When an extra Li atom in amorphous Mo2C (relaxed from the largest voids, mean over sites) is calculated with r²SCAN (remark: not checked against measurements; a learned potential made the glass), the solution energy referenced to bulk Li is 0.53 eV.
When an added Ir atom in a-Al₂SiO₅ (q = +3, EF = Eg/2 above the VBM, average of the lowest-energy sites of all cells) is calculated with DD-PBE0 on r2SCAN geometries (remark: not checked against measurements; a learned potential made the glass), the formation energy with μ_Ir set to the energy of an isolated Ir atom is -1.06 eV.
We ran PBEsol on r2SCAN geometries on Ta_Si in niobium disilicide in P6₂22 (rich limits from the elemental reference phases or the onset of spontaneous vacancy formation, neglecting secondary compound phases) (remark: not checked against measurements) and found that its Ta impurity formation energy in the Nb-rich limit, referenced to bulk Ta is 1.21 eV and its Ta impurity formation energy in the Si-rich limit, referenced to bulk Ta is 2.20 eV.
When an added Rh atom in a-Zr₂Al₂O₇ (q = +1, EF = Eg/2 above the VBM, average of the lowest-energy sites of all cells) is calculated with HSE06 on r2SCAN geometries (remark: not checked against measurements; a learned potential made the glass), the formation energy with μ_Rh set to the energy of an isolated Rh atom is -2.96 eV.
We ran r²SCAN on an added Zn atom in a-W₅₀Si₂₀N₃₀ (largest-void insertion with ionic relaxation, mean of the per-site values) (remark: not checked against measurements; a learned potential made the glass; the glass settled further at some sites) and found that its solution energy referenced to bulk Zn is 0.72 eV.
When K on Mo's site in Mo3Si in Pm-3n is calculated with RPBE on r2SCAN geometries (remark: not checked against measurements), the dissolution energy of K with elemental bulk K and Mo as reference states is 6.68 eV.
When one B atom captured by the Ti monovacancy in pentatitanium trisilicide in P6₃/mcm (the lowest of the inequivalent Ti sites, B next to 1 Si and 8 Ti, one Si atom moved from its own site to a site of Ti, including the vacancy's formation, B taken from α-rhombohedral B, removed Ti referred to the pure element) is calculated with PBEsol on rescaled r2SCAN geometries (remark: not checked against measurements; a site further from the vacancy may bind it more), the solution energy E_sol excluding zero-point energy is 2.61 eV.
When Bi_Hf in hafnium diboride in P6/mmm (rich limits from the elemental reference phases or the onset of spontaneous vacancy formation, neglecting secondary compound phases) is calculated with r²SCAN (remark: not checked against measurements; may not be converged with the cell's size), the Bi impurity formation energy in the Hf-rich limit, referenced to bulk Bi is 9.25 eV and the Bi impurity formation energy in the B-rich limit, referenced to bulk Bi is 6.04 eV.
We ran rev-vdW-DF2 on r2SCAN+rVV10 geometries on one Ne atom in glassy LaAlO₃ (most stable site in a single supercell, center 2.5 Å from the nearest unperturbed host atom, shortest guest–host distance d(Ne–O) = 2.64 Å) (remark: not checked against measurements; a learned potential made the glass; a structure isn't fully relaxed; a lower site may be missing) and found that its E(host + dissolved gas) − E(host) − E(free gas) is 0.47 eV.
We ran r²SCAN on F trapped at a vacancy of Ta in TaB2 in P6/mmm (F next to 1 B, host B displaced off the lattice sites, including the vacancy's formation, F taken from HF with release of H2, removed Ta referred to the pure element) (remark: not checked against measurements; the real crystal is probably full of vacancies, unlike this ideal one) and found that its solution energy E_sol excluding zero-point energy is 2.54 eV and its heat of solution with zero-point correction is 2.52 eV.
We ran optB86b-vdW on r2SCAN geometries on Os_Nb in niobium diboride in P6/mmm (remark: not checked against measurements) and found that its dissolution energy of Os with elemental bulk Os and Nb as reference states is 3.59 eV.
When Ni_Hf in hafnium(IV) carbide in Fm-3m (rich limits from the elemental reference phases or the onset of spontaneous vacancy formation, neglecting secondary compound phases) is calculated with RPBE on r2SCAN geometries (remark: not checked against measurements), the Ni impurity formation energy in the Hf-rich limit, referenced to bulk Ni is 4.85 eV and the Ni impurity formation energy in the C-rich limit, referenced to bulk Ni is 3.73 eV.
We ran optB86b-vdW on r2SCAN geometries on vanadium at an interstitial site in tungsten hemicarbide in P-31m (remark: not checked against measurements) and found that its solution energy of V relative to bulk V is 3.73 eV.
When an extra W atom in amorphous HfO2 (charge 0, mean over cells' lowest sites) is calculated with r2SCAN+rVV10 on r2SCAN geometries (remark: not checked against measurements; a learned potential made the glass; the glass settled further in some cells), the solution energy referenced to bulk W is 4.20 eV and the formation energy with μ_W set to the energy of an isolated W atom is -4.16 eV.
When F trapped at a vacancy of Ti in TiC in Fm-3m (F next to 5 Ti and 2 C, host C displaced off the lattice sites, including the vacancy's formation, F taken from HF with release of H2, removed Ti referred to the pure element) is calculated with r²SCAN (remark: not checked against measurements), the solution energy E_sol excluding zero-point energy is 4.51 eV and the heat of solution with zero-point correction is 4.46 eV.
When Pd_Ru in ruthenium monosilicide in Pm-3m (rich limits from the elemental reference phases or the onset of spontaneous vacancy formation, neglecting secondary compound phases) is calculated with r²SCAN (remark: not checked against measurements; may not be converged with the cell's size), the Pd impurity formation energy in the Ru-rich limit, referenced to bulk Pd is 0.73 eV and the Pd impurity formation energy in the Si-rich limit, referenced to bulk Pd is 0.46 eV.
When Fe_V in vanadium(III) nitride in P-6m2 is calculated with RPBE on r2SCAN geometries (remark: not checked against measurements), the dissolution energy of Fe with elemental bulk Fe and V as reference states is 2.66 eV.
We ran HSE06 on r2SCAN geometries on an extra Mo atom in amorphous CaMgSi2O6 (charge +4, Fermi level at mid-gap, mean over cells' lowest sites) (remark: not checked against measurements; a learned potential made the glass) and found that its formation energy with μ_Mo set to the energy of an isolated Mo atom is -3.59 eV.
When Mg_Ta in tantalum(III) nitride in P-62m (lowest-energy inequivalent site) is calculated with PBEsol on r2SCAN geometries (remark: not checked against measurements; may not be converged with the cell's size), the dissolution energy of Mg with elemental bulk Mg and Ta as reference states is 0.67 eV.
We ran r2SCAN on r2SCAN+rVV10 geometries on one N2 molecule in glassy MgSiO₃ (most stable site in a single supercell, center 2.6 Å from the nearest unperturbed host atom, shortest guest–host distance d(N–Mg) = 2.19 Å) (remark: not checked against measurements; a learned potential made the glass; bonds of the glass change) and found that its E(host + dissolved gas) − E(host) − E(free gas) is 0.56 eV.
We ran HSE06 on r2SCAN geometries on an added Mg atom in a-Si₄O₅N₂ (q = +2, EF = Eg/2 above the VBM, average of the lowest-energy sites of all cells) (remark: not checked against measurements; a learned potential made the glass) and found that its formation energy with μ_Mg set to the energy of an isolated Mg atom is -1.27 eV.
We ran RPBE on rescaled r2SCAN geometries on one Cl atom captured by the Al monovacancy in Al1 C1 Ti2 in P6₃/mmc (Cl coordinated by 6 Ti and 6 Al, vacancy formation energy included, Cl from HCl releasing H₂, removed Al referenced to elemental Al) (remark: not checked against measurements) and found that its solution energy E_sol excluding zero-point energy is 1.40 eV and its energy of solution corrected for zero-point vibrations using r2SCAN frequencies is 1.39 eV.
When Nb_Si in moly disilicide in I4/mmm (rich limits from the elemental reference phases or the onset of spontaneous vacancy formation, neglecting secondary compound phases) is calculated with r²SCAN (remark: not checked against measurements; may not be converged with the cell's size), the Nb impurity formation energy in the Mo-rich limit, referenced to bulk Nb is 1.77 eV and the Nb impurity formation energy in the Si-rich limit, referenced to bulk Nb is 2.48 eV.
When an added Ni atom in a-Hf₂Si₂O₅N₂ (q = -1, EF = Eg/2 above the VBM, average of the lowest-energy sites of all cells) is calculated with HSE06 on r2SCAN geometries (remark: not checked against measurements; a learned potential made the glass), the formation energy with μ_Ni set to the energy of an isolated Ni atom is -0.90 eV.